1. non-crystalline SiO2 carrying 4.1 OH per nm² of surface, surface Si atom (bonded to 3 O, and to F of the adsorbate; 1.7 Å below the adsorbate-free surface's top heavy atom) beside reacted F2 (split into F (on Si) and FHO (with OH from the slab, with no bond to the surface)), 0.69 nm⁻² coverage: r2SCAN on r2SCAN+rVV10 geometries (remark: one small patch, and a learned potential made the glass; the surface is metastable, as it has a lower form; other products may be lower) Q_Bader of Si (ground state) 3.24 e, Bader atomic charge q(Si) in the core-hole final state, hole charge counted 3.54 e
2. Fe on W's site beside a vacancy of Se in free-standing monolayer 2H-WSe2: rev-vdW-DF2 most stable charge state for EF at midgap 0.00 e
3. cyclo[CCHCHCHCH] adsorbed on Al/Ni-terminated NiAl(110) precovered with 12.8 Al per nm², 0.94 nm² surface supercell: r2SCAN+rVV10//rev-vdW-DF2 (remark: the same calculation in rev-vdW-DF2 missed its lab check on clean surfaces) formation energy relative to CH4(g) and H2(g) 6.53 eV, adsorption energy relative to that on the clean surface (positive = destabilized) -0.13 eV
4. titanium trialuminide [No. 139], off-center H_Al, 4d Wyckoff site of Al, TiAl3 structure type, Pearson symbol tI8: PBEsol + defect scattering theory (remark: not checked against measurements) Δρ0,avg/c in the dilute limit 16.5 μΩ cm per at.%
5. aqueous SiH2(GeH3)-GeH3 + NH3 reaction (Si–Ge cleavage, SiGe cluster model), adduct-free direct pathway, 1 M etchant, 3 added explicit waters: ωB97M-V/C-PCM//B3LYP-D4 (remark: this method missed its lab check; ωB97M-V's barriers for Ge and SiGe are far above those from measured etch rates) overall free-energy barrier ΔG‡ (25 °C, largest climb from the reactants or any earlier minimum) 130.8 kJ mol⁻¹, log10 of the per-bond transition state theory rate in s⁻¹ at 25 °C in 1 M etchant -10.1
6. InGaZnO4 in the amorphous state, O atom (bonded to 1 In, 1 Ga and 1 Zn; 3.68 Å from the defect) at an O vacancy (charge 0; the missing O was bonded to 1 Ga and 3 Zn; nearest metals Ga at 1.5 Å, Zn at 1.5 Å, Zn at 2.6 Å, Zn at 2.7 Å and Ga at 3.6 Å): r2SCAN meta-GGA (remark: not checked against measurements; a learned potential made the glass; with the core hole its sign may differ) initial-state oxygen 1s core-electron binding energy minus its mean value in the film without defects 0.09 eV, initial-state oxygen 1s core-electron binding energy minus that of the same atom without the defect 0.10 eV
7. amorphous oxide with a metal composition of In:Ga:Zn = 1:3:6, Zn atom (with a share of the trapped electrons; neighbours O at 1.99, 2.00 and 2.00 Å; nearest metal In at 2.59 Å; 4.65 Å from the defect) at interstitial H (charge -1; as a hydroxyl; nearest metals Zn at 2.4 Å, Zn at 2.7 Å, In at 2.7 Å, In at 2.7 Å and In at 2.8 Å): LAK ΔSCF on r2SCAN geometries (remark: not checked against measurements; a learned potential made the glass; metals trap two of the electrons, and in HSE06 such forms are almost never as stable as charge +1; includes a lasting rearrangement of the glass; without the cell's charged background, about 0.2 eV higher per unit of positive charge) Zn 2p binding energy relative to the average for zinc in the defect-free film 0.01 eV
8. Al-substituted polar orthorhombic ZrO2 with Al on 6.25% of cation sites and 1.56% of the O sites vacant to compensate it, in-plane lattice fixed to the polar phase's (001) plane at -1% biaxial strain, most stable orientation of this phase, one Zr30Al2O63 special quasirandom structure: HSE06 on r2SCAN+rVV10 geometries (remark: not checked against measurements) calculated VBM–CBM gap (counting any defect levels) 5.2 eV
9. gas-phase dissociative ionization e⁻ + Ga(iPr) → Ga⁺ + iPr + 2 e⁻: CCSD(T)//ωB97X-D3(BJ) (remark: not checked against measurements) thermodynamic threshold (T = 0 K) 8.25 eV
10. bare TiN(100) surface, reaction [C6H4N3]* + Ru(EtCp)2 → EtCp* + [C6H4N3]Ru(EtCp)* (Ru(EtCp)2 = bis(ethylcyclopentadienyl)ruthenium) at a full inhibitor layer of benzotriazole (bound by benzotriazole → C6H4N3* + ½ H2; 5.0 per nm²), 1.78 nm² surface unit cell: r2SCAN+rVV10 (remark: not checked against measurements; a surface atom is drawn up, over an unknown barrier; from a constrained structure, not a true saddle; its electronic state is in doubt) energy of the transition state with respect to the separated reactants 12.15 eV, activation energy from the adsorbed state 12.83 eV
11. gas-phase reaction Ta(OEt)5 + H2 → TaH(OEt)4 + EtOH: ωB97M-V//PBE0-D3(BJ) (remark: not checked against measurements) reaction enthalpy change, ΔH_rxn (298 K) 122.2 kJ mol⁻¹, ΔG (298 K, 1 bar) 104 kJ mol⁻¹, ΔG (500 K, 1 bar) 91 kJ mol⁻¹, ΔG (700 K, 1 bar) 79 kJ mol⁻¹
12. clean Mo(110) single-crystal surface, ordered monolayer of the carboxylic acid C19H38O2 (R-COOH → RCOO* + ½ H2, R = octadecyl): optB88-vdW on rev-vdW-DF2 geometries (remark: not checked against measurements; a small difference, which magnifies errors; at one density or more, a carboxylate has bent over, and binds through its carbon too) reaction energy per additional molecule as coverage goes from 3.58 to 4.09 nm⁻² (negative if favourable) -3.6 eV, reaction energy per additional molecule as coverage goes from 4.09 to 4.77 nm⁻² (negative if favourable) -3.5 eV
13. the reaction Al(CH3)* + H* → Al* + CH4* on Al/Rh-terminated RhAl(110): rev-vdW-DF2 Al–C distance in the transition state, breaking bond 2.15 Å, transition-state C–H distance for the bond being formed 1.44 Å, rigid-slab imaginary frequency at the first-order saddle point, given as a positive number 1325 1/cm, transition-state net Bader charge of the adsorbate 1.06 e, zero-point energy correction to the forward activation energy -0.01 eV
14. Langmuir–Hinshelwood step SiCH3* + H* → CH4* + Si* on Si-terminated tetragonal WSi2(112): r2SCAN+rVV10//rev-vdW-DF2 (remark: the same calculation in rev-vdW-DF2 missed its lab check) reaction barrier referenced to the separately adsorbed reactants 2.53 eV
15. Gd-doped antipolar orthorhombic Pbca ZrO2 with 6.25% Gd on the cation sites and 1.56% charge-compensating O vacancies on the O sites, in-plane lattice fixed to the polar phase's (001) plane at +2% biaxial strain, most stable orientation of this phase, one Zr30Gd2O63 special quasirandom structure: r2SCAN meta-GGA (remark: not checked against measurements) minimum pseudocubic lattice parameter 4.991 Å, intermediate edge length of the pseudocubic cell 5.201 Å, longest cell edge in the pseudocubic setting 5.398 Å
16. reaction RuO(Cp)* → RuO* + (Cp)* on Ru(10-11): harmonic transition-state theory on RPBE//rev-vdW-DF2 (remark: DFT didn't follow the whole path) log10(k1/s⁻¹), forward step, T = 200 °C 3.7, log10(k1/s⁻¹), forward step, T = 300 °C 5.2, log10(k1/s⁻¹), forward step, T = 400 °C 6.4, log10 of the reverse reaction rate per site in s⁻¹ at unit coverages and 300 °C 6.8
17. hydroxylated monoclinic ZrO2(-111), with 4.5 bridging OH per nm², C atom (in C3H9Si; bonded to 3 H and Si; one of 3 alike) of reacted SiMe3Cl (split into C3H9Si (on O) and Cl (on Zr)), coverage 0.75 per nm²: r2SCAN+rVV10 (remark: other products may be lower) C-H bond distance 1.09 Å, C-Si bond distance 1.87 Å, vertical distance above the highest heavy atom of the adsorbate-free surface 1.7 Å
18. ClF3 on a-Al2O3 with 7.2 F per nm², molecular adsorbate, areal density 0.90 nm⁻²: r2SCAN+rVV10 (remark: partly dissociated, with a bond stretched by over 18%; one small patch, and a learned potential made the glass; the surface is metastable, as it has a lower form; a bond of the surface opens) total Bader charge summed over the adsorbate atoms, net of nuclear charge -0.10 e, adsorption-induced change in vacuum level, ΔE_vac -0.43 eV
19. a-Si3N4 slab terminated by NH2 (4.3 nm⁻²) and NH (4.3 nm⁻²), reaction [C2H3O2]* + Ru(C6H6)(chd) → [C2H3O2]Ru(C6H6)* + chd (Ru(C6H6)(chd) = (benzene)(1,3-cyclohexadiene)ruthenium) at a full inhibitor layer of acetic acid (bound by AcOH + NH2* → C2H3O2* + NH3; 4.3 per nm²), supercell area 1.16 nm², p_gas = 10 Pa: transition-state theory on HSE06-D3(BJ)//r2SCAN+rVV10 (remark: not checked against measurements; from a constrained structure, not a true saddle; its edge-sharing tetrahedra may be unusually reactive; one patch of a glass that a learned potential made; the slab has a lower form; the true top may be higher; with estimated vibrations) log10 of the net rate per site in s⁻¹ at 150 °C, ignoring competing reactions -34.6, log10 of the net rate per site in s⁻¹ at 250 °C, ignoring competing reactions -28.1, log10 of the net rate per site in s⁻¹ at 350 °C, ignoring competing reactions -23.7
20. molybdenum disilicide, step running along the [001] direction on the (110) facet, C11b structure, unreconstructed, one layer high, from the vicinal (310) surface with terraces 4.5 Å wide, mean over the Si atoms with 8 neighbours within 3.13 Å: DFT (PBEsol) z − z_bulk (z along the outward normal of the vicinal surface) -0.05 Å, mean bond strain with respect to the bulk crystal -1.4 %
21. cobalt disilicide [No. 225], zinc dopant on a silicon site: r2SCAN + defect scattering theory (remark: not checked against measurements) Δρ0/c in the dilute limit 7.00 μΩ cm per at.%
22. a-In-Zn-O (cation ratio In:Zn = 2:1), O atom (bonded to 3 In at 2.08 to 2.14 Å), defect-free quenched configuration #2: HSE06 on r2SCAN geometries (remark: such values missed their lab check; a learned potential made the glass) NQCC C_Q for ¹⁷O 4.07 MHz
23. La,Nb-codoped polar orthorhombic HfO2 (Pca2₁) with 3.12% La and 3.12% Nb on the cation sites, fully relaxed, one Hf30LaNbO64 SQS, lowest unconstrained polarization switching pathway found for 32 f.u.: r2SCAN+rVV10 (remark: not checked against measurements) transition-state energy for polarization switching, relative to the initial polar state 58.4 meV per formula unit
24. a-Ga-Zn-O (cation ratio Ga:Zn = 2:1), O atom (bonded to 2 Ga and 1 Zn; 3.68 Å from the defect) at an O vacancy (charge +2; the missing O was bonded to 3 Ga; nearest metals Ga at 2.2 Å, Ga at 2.2 Å, Ga at 2.8 Å, Ga at 3.3 Å and Zn at 3.4 Å): HSE06 on r2SCAN geometries (remark: such values missed their lab check; a learned potential made the glass; includes a lasting rearrangement of the glass) NQCC C_Q for ¹⁷O 5.71 MHz